Simulation summary

Compound; Space group; System; Functional; Remark; Result
bare Mo(110); -; "N atom (in C5H15N2Si; bonded to 2 C and Si, and to Mo of the surface) of reacted SiMe2(NMe2)2 (split into C5H15N2Si (on Mo) and CH3 (on Mo)), coverage 0.89 per nm²"; PBEsol ΔSCF on r2SCAN+rVV10 geometries; "not checked against measurements; other products may be lower"; N 1s XPS chemical shift vs. N bonded to 2 C and Si in BDMADMS vapor with the adsorbate-free surface's work function added 0.15 eV
α-cristobalite SiO2(101) with 4.9 single silanols per nm²; -; "N atom (in C8H22HfN3; bonded to 2 C and Hf; one of 2 alike) of the adsorbed product of the step O-Hf(NEt2)3* + NH3 → O-Hf(NH2)(NEt2)2* + HNEt2 (earlier: Hf(NEt2)4 binds at O-H and loses NEt2 as HNEt2), coverage 0.61 per nm²"; PBEsol ΔSCF on r2SCAN+rVV10 geometries; "not checked against measurements; the product may have lower forms"; core-level N 1s binding-energy shift (relative to N bonded to 2 C and Hf in gaseous Hf(NEt2)4) 0.24 eV
amorphous Si3N4 with NH2 and NH surface densities of 4.3 and 4.3 nm⁻², respectively; -; "N atom (bonded to 2 C and Zr; one of 2 alike) of intact adsorbed ZrCp(NMe2)3, adsorption density 0.86 nm⁻²"; HSE06 ΔSCF on r2SCAN+rVV10 geometries; "not checked against measurements; one small patch, and a learned potential made the glass; the surface is metastable, as it has a lower form; partly dissociated, with a bond stretched by over 18%; a bond of the surface opens"; ΔBE(N 1s) relative to N bound to 2 C and Zr in CpZr(NMe2)3 vapor -0.53 eV
InGaZnO4; P2/m; N on O's site next to a vacancy of O, Ga and Zn ordered in rows, charge +1, on the O site with 2 Ga at 1.88 to 2.15 Å and 2 Zn at 1.97 Å, atom: N with 2 Ga at 1.85 to 1.90 Å and 2 Zn at 2.00 to 2.01 Å, part of the defect; HSE06 ΔSCF on r2SCAN geometries; such values missed their lab check; N 1s core-level binding energy shift relative to substitutional N on the O site in charge state -1 1.40 eV
monoclinic hafnium dioxide; -; silicon–nitrogen defect pair (Si_Hf–N_O), charge +3, on the O site with 3 Hf at 2.04 to 2.14 Å, atom: N with 2 O at 1.42 to 1.46 Å, 1 Si at 1.82 Å and 1 Hf at 2.55 Å, part of the defect; PBEsol ΔSCF on r2SCAN geometries; such values missed their lab check; N 1s core-level binding energy shift relative to substitutional N on the O site in charge state -1 6.61 eV
1 ML H(fcc)/Ru(0001); -; N atom (bonded to 2 H, and to 2 Ru of the surface) of intact adsorbed NH2, adsorption density 0.99 nm⁻²; RPBE ΔSCF on r2SCAN+rVV10 geometries; "not checked against measurements; at best metastable, as a reacted form is lower; a bond of the surface opens"; XPS chemical shift of N 1s vs. N bonded to 3 H in NH3(g) (adsorbate-free surface work function added) -2.50 eV
wurtzite aluminum nitride; No. 186; hydrogen–vacancy defect pair (H_i–V_Al), charge -2, atom: N with 1 H at 1.04 Å and 3 Al at 1.88 to 1.90 Å, 1.0 Å from the defect; r2SCAN ΔSCF; such values missed their lab check; "N 1s core-electron binding energy shift (ΔCEBE) relative to the pristine lattice -0.10 eV; N 1s initial-state CLS vs. defect-free bulk -0.48 eV; final-state contribution to the N 1s core-level shift relative to the perfect crystal 0.38 eV"
Si3N4 on the polar faces of GaN; -; "N atom (bonded to 4 Si at 1.72 to 1.92 Å; 3.6 Å into the amorphous Si3N4 from the interface at the N face (000-1) of GaN) in a stack"; HSE06 ΔSCF; "atoms' shifts narrowly missed their lab check; one small model of the interface; includes this model's interface dipole"; E_B − ⟨E_B⟩ for N 1s (average taken inside the GaN) 0.36 eV
c-silicon; -; oxygen–nitrogen defect pair (O_i–N_Si), charge +1, atom: N with 4 Si at 1.93 to 2.08 Å, part of the defect; HSE06 ΔSCF on r2SCAN geometries; "such values missed their lab check; one k-point can split like atoms by about 0.3 eV"; N 1s core-level binding energy shift relative to substitutional N on the Si site in charge state -1 2.17 eV
clean rutile TiO2(110); -; "N atom (in C2H6N; bonded to 2 C, and to Ti of the surface) of the adsorbed product of the step Hf(NMe2)4 → Hf(NMe2)3* + NMe2*, adsorption density 0.87 nm⁻²"; HSE06 ΔSCF on r2SCAN+rVV10 geometries; "not checked against measurements; the product may have lower forms"; N 1s binding energy minus that of N bonded to 2 C and one Hf in Hf(NMe2)4 gas 0.63 eV
bare W(110); -; "N atom (in C6H18HfN3; bonded to 2 C and Hf) of the adsorbed product of the step Hf(NMe2)4 → Hf(NMe2)3* + NMe2*, coverage 0.88 per nm²"; RPBE ΔSCF on r2SCAN+rVV10 geometries; "not checked against measurements; the product may have lower forms; the hole is probably overscreened in this small cell; a charge-transfer final state, so the main line may lie higher"; N 1s core-electron binding energy shift (ΔCEBE) from N attached to 2 C and one Hf in an isolated Hf(NMe2)4 molecule after adding the work function of the surface without adsorbate -0.09 eV
RuAl(110) (clean surface); -; N atom (bonded to H, and to Al and 2 Ru of the surface) of intact adsorbed NH, adsorption density 1.00 nm⁻²; RPBE ΔSCF on r2SCAN+rVV10 geometries; not checked against measurements; XPS chemical shift of N 1s vs. N bonded to 3 H in NH3(g) (adsorbate-free surface work function added) -3.74 eV
clean C54 TiSi2(001) surface; -; N atom (bonded to 2 C and Hf) of intact adsorbed HfCp(NMe2)3, adsorption density 0.64 nm⁻²; RPBE ΔSCF on r2SCAN+rVV10 geometries; "not checked against measurements; the thin slab distorts; the surface is metastable, as it has a lower form; partly dissociated, with a bond stretched by over 18%; the hole is probably overscreened in this small cell; a charge-transfer final state, so the main line may lie higher"; N 1s core-level shift relative to N bonded to 2 C and Hf in gas-phase HfCp(NMe2)3, with the work function of the adsorbate-free surface added -1.16 eV
bare NiSi(010), in the setting Pnma, whose b is the shortest axis; -; N atom (bonded to N) of intact adsorbed N2, coverage 0.89 per nm²; r2SCAN ΔSCF on r2SCAN+rVV10 geometries; "not checked against measurements; the thin slab distorts; the surface is metastable, as it has a lower form"; "N 1s XPS chemical shift referenced to N bonded to N in gas-phase N2, with the work function of the surface without adsorbate added -5.58 eV; N 1s core-level shift in the initial-state approximation (referenced to N bonded to N in gas-phase N2, with the pre-adsorption work function added) 0.28 eV; core-hole screening component of the N 1s XPS shift relative to N-bonded N in gaseous N2 after adding the work function of the surface without the adsorbate -5.86 eV"
alpha-gallium(III) nitride; -; substitutional beryllium on the gallium site (Be_Ga), charge -1, atom: N with 1 Be at 1.83 Å and 3 Ga at 1.93 Å, 1.8 Å from the defect; HSE06 ΔSCF on r2SCAN geometries; such values missed their lab check; N 1s core-electron binding energy shift (ΔCEBE) relative to the pristine lattice -0.84 eV
TiN(100) (clean surface); -; "N atom (bonded to 2 C and Hf, and to Ti of the surface; N-C 1.47 Å, N-Hf 2.16 Å, N-surface Ti 2.29 Å) of intact adsorbed HfCp(NMe2)3, adsorption density 0.86 nm⁻²"; r2SCAN ΔSCF on r2SCAN+rVV10 geometries; "not checked against measurements; the hole is probably overscreened in this small cell"; "N 1s core-level shift relative to N bonded to 2 C and Hf in gas-phase HfCp(NMe2)3, with the work function of the adsorbate-free surface added -0.73 eV; final-state (screening) part of the N 1s shift (relative to N bonded to 2 C and Hf in gaseous HfCp(NMe2)3, after adding the adsorbate-free surface's work function) -1.96 eV"